When the Sc–O scission reaction between HCl and a water-solvated scandium silicate cluster (Sc(OH)2(H2O)-OSi(OH)3) (3 further explicit waters, etchant at 1 mol/L, its parts already together, a path on which the metal first binds the new group) is calculated with ωB97M-V/SMD//B3LYP-D4 (remark: this method missed its lab check; the change with temperature is unreliable; the metal has fewer neighbors than in many solids, so may react far more easily than its film; the metal may hold too few waters; ωB97M-V's barriers on metals are below measured ones; forms with a further bridge, which can be much lower, were left out), the free energy of activation ΔG_act (80 °C, max. rise from reactants or any prior minimum) is 61.2 kJ mol⁻¹ and the log10 k (Eyring, per bond, k in s⁻¹, 80 °C, 1 M preassociated etchant) is 3.8.
We ran ωB97M-V/SMD//B3LYP-D4 on the rupture of the Ti–N linkage of Ti(OH)3-NHTi(OH)3, a molecular model of the oxidised titanium nitride surface, by the F⁻ anion in aqueous medium (3 further explicit waters, etchant at 1 mol/L, a path on which the metal first binds the new group) (remark: this method missed its lab check; the change with temperature is unreliable; the metal has fewer neighbors than in many solids, so may react far more easily than its film; the metal may hold too few waters; ωB97M-V's barriers on metals are below measured ones; forms with a further bridge, which can be much lower, were left out) and found that its free energy of activation ΔG_act (80 °C, max. rise from reactants or any prior minimum) is 24.6 kJ mol⁻¹ and its log10 of the Eyring rate constant per bond (s⁻¹) at 80 °C and 1 M etchant is 9.2.
We ran ωB97M-V/SMD//B3LYP-D4 on neutral hydrolysis in water of the Si–C linkage in SiF3–C2H5 (cluster model of a low-k film as made or after plasma exposure) (3 further explicit waters, in pure water, associative path) (remark: this method missed its lab check; the change with temperature is unreliable) and found that its free energy of activation ΔG_act (80 °C, max. rise from reactants or any prior minimum) is 157.5 kJ mol⁻¹, its log₁₀(k_TST/s⁻¹) per bond (pure H₂O, 80 °C) is -10.4, its free energy of activation ΔG_act (160 °C, max. rise from reactants or any prior minimum) is 171.0 kJ mol⁻¹ and its log₁₀(k_TST/s⁻¹) per bond (pure H₂O, 160 °C) is -7.7.
When the aqueous oxidation of the Ge-Ge bond of GeH2(OH)-GeH3 (a cluster model of germanium) by H2O2 with HCl (3 further explicit waters, etchant at 1 mol/L, its parts already together, multistep oxidation) is calculated with ωB97M-V/SMD//B3LYP-D4 (remark: this method missed its lab check; the change with temperature is unreliable; probably too high, as this functional overestimates saddles with a long O-O bond; ωB97M-V's barriers for Ge and SiGe are far above those from measured etch rates), the free energy of activation ΔG_act (80 °C, max. rise from reactants or any prior minimum, even off-path) is 118.4 kJ mol⁻¹ and the log10 k (Eyring, per bond, k in s⁻¹, 80 °C, 1 M preassociated etchant) is -4.6.
When neutral Ge–O bond hydrolysis in Ge(SiH3)3–OH (SiGe cluster model) in water (3 further explicit waters, in pure water, direct path with no adduct) is calculated with ωB97M-V/SMD//B3LYP-D4 (remark: this method missed its lab check; the change with temperature is unreliable), the free energy of activation ΔG_act (80 °C, max. rise from reactants or any prior minimum) is 116.8 kJ mol⁻¹, the log₁₀(k_TST/s⁻¹) per bond (pure H₂O, 80 °C) is -4.4, the free energy of activation ΔG_act (160 °C, max. rise from reactants or any prior minimum) is 130.7 kJ mol⁻¹ and the log₁₀(k_TST/s⁻¹) per bond (pure H₂O, 160 °C) is -2.8.
When the aqueous cleavage of the Si-O bond of Si(NH2)2(OH)-OSiH3 (a cluster model of silicon oxynitride) by water (helped by NH3) (3 further explicit waters, etchant at 1 mol/L, associative path) is calculated with ωB97M-V/SMD//B3LYP-D4 (remark: this method missed its lab check; the change with temperature is unreliable; probably overstates the barrier, as another protonated group would leave first), the free energy of activation ΔG_act (80 °C, max. rise from reactants or any prior minimum) is 75.5 kJ mol⁻¹ and the log10 of the Eyring rate constant per bond (s⁻¹) at 80 °C and 1 M etchant is 1.7.
When F⁻ attack on a SiF3-OSiH3 cluster representing SiO2 with Si–O bond rupture in aqueous medium (2 further explicit waters, etchant at 1 mol/L, associative path) is calculated with ωB97M-V/SMD//B3LYP-D4 (remark: this method missed its lab check; the change with temperature is unreliable), the free energy of activation ΔG_act (80 °C, max. rise from reactants or any prior minimum) is 52.1 kJ mol⁻¹ and the log10 of the Eyring rate constant per bond (s⁻¹) at 80 °C and 1 M etchant is 5.2.
We ran ωB97M-V/SMD//B3LYP-D4 on Si-O bond cleavage in Si(CH2SiH3)(OH)2-OSiH3 by HF2⁻ in water (cluster model of a low-k film or silane monolayer) (3 further explicit waters, etchant at 1 mol/L, associative path) (remark: this method missed its lab check; the change with temperature is unreliable) and found that its free energy of activation ΔG_act (80 °C, max. rise from reactants or any prior minimum) is 64.8 kJ mol⁻¹ and its log10 of the Eyring rate constant per bond (s⁻¹) at 80 °C and 1 M etchant is 3.3.
When cleavage of the Si-N bond of Si(NHSiH3)2(OH)-NHSiH3, a cluster model of Si3N4, by ethanoic acid in aqueous solution (3 further explicit waters, etchant at 1 mol/L, associative path) is calculated with ωB97M-V/SMD//B3LYP-D4 (remark: this method missed its lab check; the change with temperature is unreliable; ωB97M-V's Si-N barriers are far below those from measured etch rates), the free energy of activation ΔG_act (80 °C, max. rise from reactants or any prior minimum) is 66.0 kJ mol⁻¹ and the log10 of the Eyring rate constant per bond (s⁻¹) at 80 °C and 1 M etchant is 3.1.
We ran ωB97M-V/SMD//B3LYP-D4 on the aqueous cleavage of the Si-O bond of Si(CF3)(OH)2-OSiH3 (a cluster model of a low-k film or a silane's monolayer) by HF (3 further explicit waters, etchant at 1 mol/L, associative path) (remark: this method missed its lab check; the change with temperature is unreliable) and found that its free energy of activation ΔG_act (80 °C, max. rise from reactants or any prior minimum) is 40.0 kJ mol⁻¹ and its log10 of the Eyring rate constant per bond (s⁻¹) at 80 °C and 1 M etchant is 6.9.
When the aqueous cleavage of the Si-N bond of the silicon oxynitride cluster model Si(OSiH3)3-NHSiH3 by HF with H3PO4 (3 further explicit waters, etchant at 1 mol/L, its parts already together, associative path) is calculated with ωB97M-V/SMD//B3LYP-D4 (remark: this method missed its lab check; the change with temperature is unreliable; ωB97M-V's Si-N barriers are far below those from measured etch rates), the free energy of activation ΔG_act (80 °C, max. rise from reactants or any prior minimum) is 68.4 kJ mol⁻¹, the log10 k (Eyring, per bond, k in s⁻¹, 80 °C, 1 M preassociated etchant) is 2.8, the free energy of activation ΔG_act (160 °C, max. rise from reactants or any prior minimum) is 86.4 kJ mol⁻¹ and the log10 k (Eyring, per bond, k in s⁻¹, 160 °C, 1 M preassociated etchant) is 2.5.
When the aqueous cleavage of the Si-O bond of Si(OH)3-OAs(OH)2 (a cluster model of arsenic-doped oxide) by H3PO4 with H3O⁺ (3 further explicit waters, etchant at 1 mol/L, its parts already together, associative path) is calculated with ωB97M-V/SMD//B3LYP-D4 (remark: this method missed its lab check; the change with temperature is unreliable), the free energy of activation ΔG_act (80 °C, max. rise from reactants or any prior minimum) is 70.6 kJ mol⁻¹, the log10 k (Eyring, per bond, k in s⁻¹, 80 °C, 1 M preassociated etchant) is 2.4, the free energy of activation ΔG_act (160 °C, max. rise from reactants or any prior minimum) is 88.5 kJ mol⁻¹ and the log10 k (Eyring, per bond, k in s⁻¹, 160 °C, 1 M preassociated etchant) is 2.3.
When the aqueous-phase attack of the OH⁻ ion that cleaves the Si–N bond of SiF3-N(SiH3)2 (a cluster representing silicon nitride) (1 further explicit water, etchant at 1 mol/L, associative path) is calculated with ωB97M-V/SMD//B3LYP-D4 (remark: this method missed its lab check; the change with temperature is unreliable; with so few waters the barrier may be far off; ωB97M-V's Si-N barriers are far below those from measured etch rates), the free energy of activation ΔG_act (80 °C, max. rise from reactants or any prior minimum) is 97.4 kJ mol⁻¹ and the log10 of the Eyring rate constant per bond (s⁻¹) at 80 °C and 1 M etchant is -1.5.
We ran ωB97M-V/SMD//B3LYP-D4 on Si-H bond cleavage in Si(SiH3)3-H (Si cluster model) by aqueous HF (2 further explicit waters, etchant at 1 mol/L, associative path) (remark: this method missed its lab check; the change with temperature is unreliable) and found that its free energy of activation ΔG_act (80 °C, max. rise from reactants or any prior minimum) is 143.1 kJ mol⁻¹ and its log10 of the Eyring rate constant per bond (s⁻¹) at 80 °C and 1 M etchant is -8.3.
We ran ωB97M-V/SMD//B3LYP-D4 on the cleavage of the Si–Si bond in the Si cluster model SiF3-SiH(SiH3)2 by aqueous F⁻ (3 further explicit waters, etchant at 1 mol/L, associative path) (remark: this method missed its lab check; the change with temperature is unreliable) and found that its free energy of activation ΔG_act (80 °C, max. rise from reactants or any prior minimum) is 55.5 kJ mol⁻¹ and its log10 of the Eyring rate constant per bond (s⁻¹) at 80 °C and 1 M etchant is 4.7.
We ran ωB97M-V/SMD//B3LYP-D4 on aqueous-phase Si–N bond cleavage by H2O in the silicon nitride model cluster Si(NH2)2(OH)-NHSiH3 (1 further explicit water, in pure water, associative path) (remark: this method missed its lab check; the change with temperature is unreliable; ωB97M-V's Si-N barriers are far below those from measured etch rates) and found that its free energy of activation ΔG_act (80 °C, max. rise from reactants or any prior minimum) is 83.2 kJ mol⁻¹, its log₁₀(k_TST/s⁻¹) per bond (pure H₂O, 80 °C) is 0.6, its free energy of activation ΔG_act (160 °C, max. rise from reactants or any prior minimum) is 96.8 kJ mol⁻¹ and its log₁₀(k_TST/s⁻¹) per bond (pure H₂O, 160 °C) is 1.3.
We ran ωB97M-V/SMD//B3LYP-D4 on the NH3-facilitated reaction of water with SiH2F-SiH3 (a silicon cluster model) that breaks the Si–Si bond in aqueous solution (3 further explicit waters, etchant at 1 mol/L, associative path) (remark: this method missed its lab check; the change with temperature is unreliable) and found that its free energy of activation ΔG_act (80 °C, max. rise from reactants or any prior minimum) is 51.4 kJ mol⁻¹ and its log10 of the Eyring rate constant per bond (s⁻¹) at 80 °C and 1 M etchant is 5.3.
When the aqueous cleavage of the Si-O bond of Si(CH3)2(OH)-OSi(OH)3 (a cluster model of a low-k organosilicate) by H2PO4⁻ (3 further explicit waters, etchant at 1 mol/L, associative path) is calculated with ωB97M-V/SMD//B3LYP-D4 (remark: this method missed its lab check; the change with temperature is unreliable; a lower path may exist), the free energy of activation ΔG_act (80 °C, max. rise from reactants or any prior minimum) is 104.9 kJ mol⁻¹, the log10 of the Eyring rate constant per bond (s⁻¹) at 80 °C and 1 M etchant is -2.7, the free energy of activation ΔG_act (160 °C, max. rise from reactants or any prior minimum) is 122.1 kJ mol⁻¹ and the log10 of the Eyring rate constant per bond (s⁻¹) at 160 °C and 1 M etchant is -1.8.